## hexagonal La2O3, Au_i migration, 1+ charge state
CCSD(T) embedded in RPA+ results
remark: this method missed its lab check
migration barrier (within the (0 0 1) plane): 0.35 eV

## 4H-SiC, Ni_i migration, neutral charge state
HSE06 results
migration barrier (within the (0 0 1) plane): 1.75 eV

## C, Ca migration by the interstitial mechanism, diamond-cubic, charge +2, unpaired electrons: 2
HSE06 results
remark: In r2SCAN a form with the displaced host atom further from the guest, or the host further rearranged, lies up to 0.6 eV below the lowest compact form; If the spin changes on the way, to 0 unpaired electrons, the barrier in r2SCAN could be as low as 2.29 eV, or lower if opposite spins part; If the spin changes on the way, to 0 unpaired electrons, the barrier in HSE06 could be as low as 2.50 eV, or lower if opposite spins part; r2SCAN's value in the smaller cell, where this and the later corrections are taken, differs from the larger cell's by 0.33 eV
migration barrier (in all three dimensions): 2.71 eV

## β-Ga2O3, vacancy-assisted diffusion of substitutional nitrogen on oxygen sites, 1+ charge state
HSE06 results
migration barrier (along [0 1 0]): 2.40 eV
top of the highest hop in which the guest moves: 2.40 eV

## Si2N2O [Cmc21], Sb migration by the interstitial mechanism, orthorhombic, charge +1
r²SCAN results
migration barrier (along [0 0 1]): 1.00 eV

## ordered zincblende In0.5Ga0.5As, Mn_i migration, 2+ charge state, unpaired electrons: 5
r²SCAN results
migration barrier (within the (0 0 1) plane): 0.73 eV
upper bound on the migration barrier (in all three dimensions): 0.88 eV

## GaAs [F-43m], N migration by the vacancy mechanism, zinc-blende, on As's site, paired with a vacancy of As, charge +1
HSE06 results
migration barrier (in all three dimensions): 2.65 eV
top of the highest hop in which the guest moves: 2.65 eV

## ZnO, F_i migration, 1- charge state
HSE06 results
remark: this method missed its lab check
migration barrier (within the (0 0 1) plane): 0.77 eV

## Al [Fm-3m], Mo migration by the vacancy mechanism, fcc, on Al's site, paired with a vacancy of Al
r²SCAN results
migration barrier (in all three dimensions): 2.50 eV
top of the highest hop in which the guest moves: 2.50 eV
activation energy of diffusion: 3.19 eV
vacancy formation energy: 0.79 eV
solute-vacancy binding energy (positive if they attract): 0.10 eV
expt.: Al (phase not stated): activation energy of diffusion = 250 kJ/mol, or 2.591 eV (polycrystal, for Mo, 898 to 928 K, EMPA)

## BN [F-43m], Ag migration by the interstitial mechanism, zinc-blende, charge +1
r²SCAN results
migration barrier (in all three dimensions): 1.63 eV

## wurtzite BeO, Zn_i migration, 2+ charge state
r²SCAN results
migration barrier (within the (0 0 1) plane): 1.08 eV
upper bound on the migration barrier (in all three dimensions): 1.47 eV

## rutile TiO2, As_i migration, 5+ charge state
r²SCAN results
remark: The test that the top is a first-order saddle didn't settle
migration barrier (along [0 0 1]): 0.58 eV
upper bound on the migration barrier (in all three dimensions): 1.85 eV

## ordered zincblende Si0.5Ge0.5, Be_i migration, 2+ charge state
RPA+ on r²SCAN's orbitals results
migration barrier (in all three dimensions): 0.06 eV

## rhombohedral YOF, C_i migration, 4+ charge state
HSE06 results
remark: In r2SCAN a form with the displaced host atom further from the guest, or the host further rearranged, lies up to 0.2 eV below the lowest compact form; In r2SCAN the search met a form with two or more host atoms on other elements' sites, 1.8 eV under the path's top; r2SCAN's value in the smaller cell, where this and the later corrections are taken, differs from the larger cell's by 0.26 eV; this method missed its lab check
migration barrier (within the (0 0 1) plane): 1.35 eV

## bixbyite Y2O3, Sn_i migration, 4+ charge state
r²SCAN results
migration barrier (in all three dimensions): 1.80 eV

## bixbyite In2O3, Al_i migration, 3+ charge state
HSE06 results
remark: this method missed its lab check
migration barrier (in all three dimensions): 1.75 eV

## GaN, Cu_i migration, 1+ charge state
HSE06 results
migration barrier (within the (0 0 1) plane): 0.75 eV

## bulk 2H-MoS2, Zn_i migration, neutral charge state
HSE06 results
migration barrier (within the (0 0 1) plane): 0.94 eV

## Si, vacancy-assisted diffusion of substitutional oxygen on silicon sites, 2- charge state
r²SCAN results
remark: In HSE06 the form with 2 unpaired electrons is 0.09 eV lower, and its own barrier is 1.96 eV; this method missed its lab check
migration barrier (in all three dimensions): 1.68 eV

## ε-TaN [P-62m, #189], nitrogen vacancy hopping, path: the easiest
r²SCAN on a learned potential's paths results
migration barrier: 3.41 eV

## corundum Al2O3, vacancy-assisted diffusion of substitutional silicon on aluminum sites, 2- charge state
HSE06 results
migration barrier (within the (0 0 1) plane): 2.39 eV
top of the highest hop in which the guest moves: 2.39 eV

## L12 AlCu3, Cu_i migration, path: the easiest
r²SCAN on a learned potential's paths results
migration barrier: 0.09 eV

## ZnSe, Cl migration by the vacancy mechanism, zinc-blende, on Se's site, paired with a vacancy of Se, charge +3
r²SCAN results
remark: The guest and the vacancy have formal charges of one sign, so they may repel, and be kept together only by the definition; this method missed its lab check
migration barrier (in all three dimensions): 1.48 eV

## GaP, Pt_i migration, neutral charge state
CCSD(T) embedded in RPA+ results
remark: The region's orbitals weren't clearly set apart from the rest in both structures, so the two regions may not be alike
migration barrier (in all three dimensions): 0.83 eV